{"formula": "ThPt2", "sg": "I4/mmm", "xc": "DFT (r2SCAN)", "interband ε2 (3 eV)": 27, "interband ε2 (5 eV)": 11}
{"formula": "SrAg6Si2", "sg": "P4/mmm", "xc": "DFT (r2SCAN)", "interband ε2 (0.5 eV)": 27, "interband ε2 (0.75 eV)": 27, "interband ε2 (1 eV)": 30, "interband ε2 (1.25 eV)": 26, "interband ε2 (1.5 eV)": 21, "interband ε2 (2 eV)": 15}
{"formula": "WRhPt3", "sg": "C2/c", "xc": "DFT (r2SCAN)", "interband ε2 (3 eV)": 24, "interband ε2 (5 eV)": 7.9}
{"formula": "SbS", "sg": "P-3m1", "xc": "r²SCAN+rVV10", "interband ε2 (0.5 eV)": 9.0, "interband ε2 (0.75 eV)": 6.3, "interband ε2 (1 eV)": 8.2, "interband ε2 (1.25 eV)": 8.3, "interband ε2 (1.5 eV)": 9.4, "interband ε2 (2 eV)": 16}
{"formula": "CaZnGaAl2", "sg": "I4mm", "xc": "DFT (r2SCAN)", "interband ε2 (3 eV)": 24, "interband ε2 (5 eV)": 5.1}
{"formula": "Mg3Al", "sg": "I4/mmm", "xc": "DFT (r2SCAN)", "interband ε2 (3 eV)": 4.2, "interband ε2 (5 eV)": 0.83}
{"formula": "Mn2TiSn", "sg": "Fm-3m", "xc": "DFT (r2SCAN)", "interband ε2 (3 eV)": 11, "interband ε2 (5 eV)": 9.2}
{"formula": "PdAgAu2", "sg": "P4/mmm", "xc": "DFT (r2SCAN)", "interband ε2 (3 eV)": 8.8, "interband ε2 (5 eV)": 4.8}